{"compound": "ScAl7N8", "space_group": "Cm", "system": "Cl_N, an ordered alloy, on the 2a site with 4 Al neighbours at a mean 1.94 Å", "method": "HSE06", "closest chlorine–aluminum distance, charge state +2 [angstrom]": 2.34, "off-center distance of the Cl dopant, charge state +2 [angstrom]": 0.08, "closest chlorine–aluminum distance, charge state 0 [angstrom]": 2.21, "off-center distance of the Cl dopant, charge state 0 [angstrom]": 0.71, "closest chlorine–aluminum distance, charge state -1 [angstrom]": 2.16, "off-center distance of the Cl dopant, charge state -1 [angstrom]": 0.81}
{"compound": "YAl3N4", "space_group": "Cm", "system": "Cl_N, an ordered alloy, on the 2a site with 4 Al neighbours at a mean 2.02 Å", "method": "DD-RSH-CAM", "closest chlorine–aluminum distance, charge state +2 [angstrom]": 2.41, "off-center distance of the Cl dopant, charge state +2 [angstrom]": 0.03, "closest chlorine–aluminum distance, charge state 0 [angstrom]": 2.34, "off-center distance of the Cl dopant, charge state 0 [angstrom]": 0.90}
{"compound": "Al7BN8", "space_group": "Cm", "system": "Cl_i, an ordered alloy", "method": "r2SCAN", "remark": "the guest may have taken a host atom's site; this charge state isn't settled", "closest chlorine–aluminum distance, charge state +3 [angstrom]": 2.18}